{"compound": "wurtzite AlN containing 16.7 at.% gadolinium relative to total cations", "system": "(0001) film, +3% epitaxial strain, one Al40Gd8N48 SQS supercell", "method": "GGA-PBEsol", "remark": "not checked against measurements", "longitudinal sound speed along c at open circuit [km/s]": 7.91}
{"compound": "wurtzite AlN alloyed with In and Y at 4.17% and 4.17% of the cation sites, respectively", "system": "zero stress, one Al44In2Y2N48 special quasirandom structure (SQS)", "method": "r²SCAN", "longitudinal sound speed along c at open circuit [km/s]": 10.21}
{"compound": "wurtzite Al0.83Sc0.17N with In on 12.5% of the cation sites", "system": "stress-free, one quasi-random Al34Sc8In6N48 cell", "method": "r²SCAN", "longitudinal sound speed along c at open circuit [km/s]": 8.87}
{"compound": "wurtzite GaN containing 16.7 at.% boron relative to total cations", "system": "zero stress, one Ga40B8N48 special quasirandom structure (SQS)", "method": "DFT-LDA", "remark": "not checked against measurements", "longitudinal sound speed along c at open circuit [km/s]": 7.21}
{"compound": "wurtzite AlN with Sc on 29.2% of the cation sites", "system": "stress-free, one quasi-random Al34Sc14N48 cell", "method": "GGA-PBEsol", "longitudinal sound speed along c at open circuit [km/s]": 8.80}
{"compound": "wurtzite Al0.75Sc0.25N with substitutional Ti (8.33% of cations) and substitutional C (8.33% of anions)", "system": "zero stress, one Al32Sc12Ti4C4N44 special quasirandom structure (SQS)", "method": "GGA-PBEsol", "longitudinal sound speed along c at open circuit [km/s]": 8.53}
{"compound": "wurtzite AlN alloyed with Ca and Si at 16.7% and 16.7% of the cation sites, respectively", "system": "(0001) film, +2% epitaxial strain, one Al32Ca8Si8N48 SQS supercell", "method": "r²SCAN+rVV10", "remark": "not checked against measurements", "longitudinal sound speed along c at open circuit [km/s]": 9.57}
{"compound": "wurtzite AlN with substitutional Hf (4.17% of cations) and substitutional C (4.17% of anions)", "system": "zero stress, one Al46Hf2C2N46 special quasirandom structure (SQS)", "method": "r²SCAN+rVV10", "longitudinal sound speed along c at open circuit [km/s]": 10.29}
{"compound": "wurtzite ZnO with Ca on 25% of the cation sites", "system": "(0001) film at -3% biaxial strain, one quasi-random Zn36Ca12O48 cell", "method": "GGA-PBEsol", "remark": "not checked against measurements", "longitudinal sound speed along c at open circuit [km/s]": 6.37}
{"compound": "wurtzite GaN containing 8.33 at.% boron relative to total cations", "system": "zero stress, one Ga44B4N48 special quasirandom structure (SQS)", "method": "r²SCAN", "remark": "not checked against measurements", "longitudinal sound speed along c at open circuit [km/s]": 8.27}
{"compound": "vacancy-compensated Ca-doped wurtzite Al0.75Sc0.25N (Ca on 18.8% of cation sites, vacancies on 6.25% of N sites)", "system": "zero stress, one Al27Sc12Ca9N45 special quasirandom structure (SQS)", "method": "HSE", "longitudinal sound speed along c at open circuit [km/s]": 7.75}
{"compound": "wurtzite AlN with In on 4.17% of the cation sites and La on 4.17% of the cation sites", "system": "stress-free, one quasi-random Al44In2La2N48 cell", "method": "HSE", "longitudinal sound speed along c at open circuit [km/s]": 10.03}
{"compound": "wurtzite AlN with Ca on 8.33% of the cation sites and Hf on 8.33% of the cation sites", "system": "(0001) film at -2% biaxial strain, one quasi-random Al40Ca4Hf4N48 cell", "method": "DFT-LDA", "remark": "not checked against measurements", "longitudinal sound speed along c at open circuit [km/s]": 9.07}
{"compound": "wurtzite Ga0.75Sc0.25N with compensating vacancies on 4.17% of the cation sites and compensating vacancies on 4.17% of the N sites", "system": "stress-free, one quasi-random Ga34Sc12N46 cell", "method": "HSE", "remark": "not checked against measurements", "longitudinal sound speed along c at open circuit [km/s]": 7.03}
{"compound": "wurtzite GaN alloyed with Mg and Ti at 4.17% and 4.17% of the cation sites, respectively", "system": "zero stress, one Ga44Mg2Ti2N48 special quasirandom structure (SQS)", "method": "DFT-LDA", "remark": "not checked against measurements", "longitudinal sound speed along c at open circuit [km/s]": 8.01}
{"compound": "wurtzite BeO containing 41.7 at.% magnesium relative to total cations", "system": "zero stress, one Be28Mg20O48 special quasirandom structure (SQS)", "method": "GGA-PBEsol", "remark": "not checked against measurements", "longitudinal sound speed along c at open circuit [km/s]": 9.29}